DFT results

compound, space group, case, method, remark, result
tetragonal TiSrO3, I4/mcm, "Nb substituting for Ti, q = +1", r2SCAN meta-GGA, such values missed their lab check, initial-state O 1s binding-energy shift from the perfect crystal (mean over 6 atoms 2.0 Å from the defect's centre) 0.24 eV; initial-state O 1s binding-energy shift from the perfect crystal (mean over 2 atoms 4.3 Å from the defect's centre) 0.05 eV
baddeleyite-type HfO2, -, "S substituting for O paired with F substituting for O, charge state -1, at the O site coordinated by 3 Hf at 2.04–2.14 Å", r2SCAN meta-GGA, such values missed their lab check, initial-state O 1s binding-energy shift from the perfect crystal (mean over 2 atoms 4.0 Å from the defect's centre) -0.19 eV
β-Ga2O3, C2/m, "Ge substituting for Ga paired with F substituting for O, net charge 0, O and Ga sites with O–Ga bond lengths of 1.84–1.94 Å (×3) and 1.84–1.87 Å (×4) respectively", r2SCAN meta-GGA, such values missed their lab check, "initial-state O 1s binding-energy shift from the perfect crystal (one atom 2.4 Å from the defect's centre) 0.24 eV; initial-state O 1s binding-energy shift from the perfect crystal (one atom 2.5 Å from the defect's centre) -0.07 eV; initial-state O 1s binding-energy shift from the perfect crystal (one atom 2.7 Å from the defect's centre) 0.03 eV; initial-state O 1s binding-energy shift from the perfect crystal (one atom 2.8 Å from the defect's centre) 0.04 eV; initial-state O 1s binding-energy shift from the perfect crystal (one atom 3.0 Å from the defect's centre, the lower in value of 2 sorts there) 0.03 eV; initial-state O 1s binding-energy shift from the perfect crystal (mean over 2 atoms 3.0 Å from the defect's centre, the higher in value of 2 sorts there) 0.21 eV"
ordered Hf0.5Zr0.5O2, Pc, "Y substituting for Zr paired with Sc substituting for Hf, polar orthorhombic phase, alternating Hf/Zr (001) layers, charge state 0", r2SCAN meta-GGA, such values missed their lab check, "initial-state O 1s binding-energy shift from the perfect crystal (one atom 4.0 Å from the defect's centre, the lower in value of 2 sorts there) -0.23 eV; initial-state O 1s binding-energy shift from the perfect crystal (one atom 4.0 Å from the defect's centre, the higher in value of 2 sorts there) -0.09 eV; initial-state O 1s binding-energy shift from the perfect crystal (one atom 4.5 Å from the defect's centre) 0.29 eV; initial-state O 1s binding-energy shift from the perfect crystal (one atom 4.9 Å from the defect's centre) 0.32 eV"
α-Al2O3, R-3c, "Zn substituting for Al paired with La substituting for Al, q = -1", r2SCAN meta-GGA, such values missed their lab check, "initial-state O 1s binding-energy shift from the perfect crystal (one atom 1.3 Å from the defect's centre) -1.19 eV; initial-state O 1s binding-energy shift from the perfect crystal (one atom 1.8 Å from the defect's centre) -0.25 eV; initial-state O 1s binding-energy shift from the perfect crystal (one atom 2.1 Å from the defect's centre) -0.67 eV; initial-state O 1s binding-energy shift from the perfect crystal (one atom 2.5 Å from the defect's centre) -0.03 eV; initial-state O 1s binding-energy shift from the perfect crystal (one atom 2.7 Å from the defect's centre, the lower in value of 2 sorts there) -0.75 eV; initial-state O 1s binding-energy shift from the perfect crystal (one atom 2.7 Å from the defect's centre, the higher in value of 2 sorts there) -0.66 eV"
rutile TiO2, P42/mnm, "H interstitial defect paired with a vacant O site, q = +1", r2SCAN meta-GGA, such values missed their lab check; the H fills the vacancy, initial-state O 1s binding-energy shift from the perfect crystal (one atom 2.5 Å from the defect's centre) 0.01 eV; initial-state O 1s binding-energy shift from the perfect crystal (mean over 8 atoms 2.7 Å from the defect's centre) 0.01 eV; initial-state O 1s binding-energy shift from the perfect crystal (mean over 2 atoms 2.9 Å from the defect's centre) -0.01 eV; initial-state O 1s binding-energy shift from the perfect crystal (mean over 2 atoms 3.3 Å from the defect's centre) -0.09 eV; initial-state O 1s binding-energy shift from the perfect crystal (mean over 2 atoms 3.9 Å from the defect's centre) 0.19 eV; initial-state O 1s binding-energy shift from the perfect crystal (one atom 4.0 Å from the defect's centre) 0.18 eV
rhombohedral perovskite AlLaO3, -, "F substituting for O paired with Ca substituting for La, q = 0", r2SCAN meta-GGA, such values missed their lab check, initial-state O 1s binding-energy shift from the perfect crystal (mean over 4 atoms 2.5 Å from the defect's centre) -0.04 eV; initial-state O 1s binding-energy shift from the perfect crystal (mean over 4 atoms 3.3 Å from the defect's centre) -0.14 eV; initial-state O 1s binding-energy shift from the perfect crystal (mean over 4 atoms 3.6 Å from the defect's centre) 0.08 eV; initial-state O 1s binding-energy shift from the perfect crystal (mean over 2 atoms 4.2 Å from the defect's centre) 0.12 eV
bixbyite In2O3, Ia-3, "Zn on In's site next to Zn on In's site, charge 0, on the In site with 6 O at 2.13 to 2.23 Å", r2SCAN meta-GGA, such values missed their lab check, "initial-state O 1s binding-energy shift from the perfect crystal (one atom 1.1 Å from the defect's centre) -0.33 eV; initial-state O 1s binding-energy shift from the perfect crystal (one atom 2.1 Å from the defect's centre) 1.93 eV; initial-state O 1s binding-energy shift from the perfect crystal (one atom 2.6 Å from the defect's centre) -0.34 eV; initial-state O 1s binding-energy shift from the perfect crystal (one atom 2.8 Å from the defect's centre, the lower in value of 2 sorts there) -0.41 eV; initial-state O 1s binding-energy shift from the perfect crystal (one atom 2.8 Å from the defect's centre, the higher in value of 2 sorts there) 0.02 eV; initial-state O 1s binding-energy shift from the perfect crystal (one atom 3.0 Å from the defect's centre) -0.31 eV"
alpha-SnO, P4/nmm, "F on O's site next to interstitial H, charge +2", r2SCAN meta-GGA, such values missed their lab check, initial-state O 1s binding-energy shift from the perfect crystal (one atom 1.4 Å from the defect's centre) 1.22 eV; initial-state O 1s binding-energy shift from the perfect crystal (one atom 2.5 Å from the defect's centre) 0.49 eV; initial-state O 1s binding-energy shift from the perfect crystal (one atom 3.2 Å from the defect's centre) 0.45 eV; initial-state O 1s binding-energy shift from the perfect crystal (one atom 3.3 Å from the defect's centre) 0.53 eV; initial-state O 1s binding-energy shift from the perfect crystal (one atom 3.4 Å from the defect's centre) 0.58 eV; initial-state O 1s binding-energy shift from the perfect crystal (one atom 3.6 Å from the defect's centre) 0.34 eV
MgO (magnesium oxide), -, "Ga substituting for Mg paired with Ga substituting for Mg, q = 0", r2SCAN meta-GGA, such values missed their lab check, initial-state O 1s binding-energy shift from the perfect crystal (mean over 2 atoms 1.6 Å from the defect's centre) 0.11 eV; initial-state O 1s binding-energy shift from the perfect crystal (mean over 2 atoms 2.6 Å from the defect's centre) 0.64 eV; initial-state O 1s binding-energy shift from the perfect crystal (mean over 2 atoms 2.7 Å from the defect's centre) -0.40 eV; initial-state O 1s binding-energy shift from the perfect crystal (mean over 2 atoms 3.4 Å from the defect's centre) 0.47 eV; initial-state O 1s binding-energy shift from the perfect crystal (mean over 2 atoms 3.5 Å from the defect's centre) -0.26 eV
hexagonal La2O3, P-3m1, "O interstitial paired with Zr substituting for La, q = -1", r2SCAN meta-GGA, such values missed their lab check, initial-state O 1s binding-energy shift from the perfect crystal (one atom 1.0 Å from the defect's centre) -0.61 eV; initial-state O 1s binding-energy shift from the perfect crystal (mean over 3 atoms 2.4 Å from the defect's centre) 0.30 eV; initial-state O 1s binding-energy shift from the perfect crystal (mean over 3 atoms 2.9 Å from the defect's centre) -0.41 eV; initial-state O 1s binding-energy shift from the perfect crystal (one atom 3.2 Å from the defect's centre) 0.00 eV; initial-state O 1s binding-energy shift from the perfect crystal (one atom 3.4 Å from the defect's centre) -0.48 eV
monoclinic ZrO2, P21/c, "Ge on Zr's site next to Ge on Zr's site, charge -2", r2SCAN meta-GGA, such values missed their lab check, initial-state O 1s binding-energy shift from the perfect crystal (one atom 3.1 Å from the defect's centre) -0.87 eV; initial-state O 1s binding-energy shift from the perfect crystal (one atom 3.3 Å from the defect's centre) -0.80 eV; initial-state O 1s binding-energy shift from the perfect crystal (one atom 3.4 Å from the defect's centre) -1.01 eV; initial-state O 1s binding-energy shift from the perfect crystal (one atom 3.7 Å from the defect's centre) -0.16 eV; initial-state O 1s binding-energy shift from the perfect crystal (one atom 3.8 Å from the defect's centre) 0.02 eV; initial-state O 1s binding-energy shift from the perfect crystal (one atom 3.9 Å from the defect's centre) -0.28 eV